First-principles data

Hf2InN (R3m) / PBEsol / volume: 16 Å³/atom
perovskite barium tin oxide, Si_{Sn} defect, 1 out of 8 / DSH / computed widest gap near the Fermi level: 3.484 eV / computed gap between filled and empty levels: 3.484 eV [experiment: undoped BaSnO3 (perovskite, Pm-3m): band gap 3.1 eV]
TiIrCoSi (F-43m), In_{Si} defect, 1 out of 8 / r²SCAN (remark: not the ground state) / lattice constant a: 5.971 Å / mean distance from the doped site to its 8 nearest neighbours: 2.685 Å / change in volume per atom: 1.896 %
In5SnSb3Te (P1) / vdW-DF-C09 / computed gap between filled and empty levels: 0.000 eV
CaRhCu4 (F-43m), neutral V_{Cu} defect, calculated in a cell of 24 atoms / HISS / density of states within about 0.4 eV of the Fermi level: 0.284 states/eV per atom
potassium hexafluorobromate (KBrF6) (R-3m), Cs_{K} defect, 1 out of 8 / r2SCAN+D3(BJ) / substitution energy: 0.0 eV
Au3InSnBi (R3), neutral In_{Bi} defect, 24-atom cell, chemical potentials of the pure elements / LDA (remark: doubtful: it includes the strain energy of another functional's geometry) / formation energy: -0.1 eV
Ti2MoAu (P4/mmm) / r²SCAN / lattice constant a: 3.227 Å / lattice constant c: 6.239 Å
MoVTe4 (Cm) / LDA (remark: doubtful: it includes the strain energy of another functional's geometry) / formation energy: -0.3 eV/atom
ErTiGe, thin (001)-oriented layer, about 8 Å thick, with gadolinium in place of the outermost erbium / LDA+U / magnetic moment: 2.3 μB/atom
1T-tantalum ditelluride (P-3m1), nanosheet, 1 layer thick / N12 / density of states within about 0.2 eV of the Fermi level: 0.711 states/eV per atom
CoNi2Al3 (P4/mmm), neutral Co-on-Al antisite (site 2 of 3), 48-atom cell / optPBE-vdW / density of states within about 0.4 eV of the Fermi level: 0.553 states/eV per atom / spin polarisation near the Fermi level: -5.98 % / net spin moment of the cell: 4.635 μB / largest spin moment on one atom: 1.356 μB
BeZn3S2Se2 (Cmm2), neutral V_{Se} defect, calculated in a cell of 32 atoms / GW (G₀W₀@HSE06) / computed widest gap near the Fermi level: 3.577 eV / computed gap between filled and empty levels: 3.577 eV
Ti4Mo3 (R-3m) / EAM (force field) / elastic constant C44: 54.95 GPa / Poisson's ratio (Hill average): 0.308 / longitudinal speed of sound in a polycrystal: 5.913 km/s / transverse speed of sound in a polycrystal: 3.112 km/s / elastic Debye temperature: 404.4 K
Cu2In2Sb (C2/m), Ni_{Cu} defect, 1 out of 12 / LDA / density of states within about 0.4 eV of the Fermi level: 0.391 states/eV per atom
Ta10IrPd (P-1) / r²SCAN / mean distance from Ir to its 14 nearest neighbours: 3.004 Å
BaAlSiF (P4/nmm) / PBEsol / formation energy: -1.7 eV/atom
Ag3SnSe3 (R-3), Ge substituting for Sn, 1 in 4 / PBEsol / substitution energy: 0.6 eV
CuFeCoSnGe (Pmma) / HSE06 / magnetic moment: 0.8 μB/atom
Fe2PtAu, thin (110)-oriented layer, about 8 Å thick, with copper in place of the outermost gold / PBEsol / density of states within about 0.2 eV of the Fermi level: 0.894 states/eV per atom / spin polarisation near the Fermi level: -55.41 % / largest spin moment on one atom: 2.996 μB
fcc platinum, Fe_{Pt} defect, 1 out of 27 / PBEsol / spin polarisation near the Fermi level: -3.81 % / largest spin moment on one atom: 3.326 μB
(100) Nb2TiMoC4 surface (I-4m2), 6.6 Å thick / r²SCAN / density of states within about 0.2 eV of the Fermi level: 0.496 states/eV per atom
L10 NiPt (P4/mmm), Cd_{Pt} defect, 6.25% Cd substitution / MS-B86bl (remark: doubtful: the cells may be in different spin or electronic states, so their differences needn't come from the stated change) / density of states within about 0.4 eV of the Fermi level: 0.945 states/eV per atom / spin polarisation near the Fermi level: -38.36 % / net spin moment of the cell: 18.7 μB / largest spin moment on one atom: 0.914 μB
delafossite YCuO2 (R-3m), Mn_{Cu} defect, 1 out of 7 / r²SCAN / substitution energy: -0.4 eV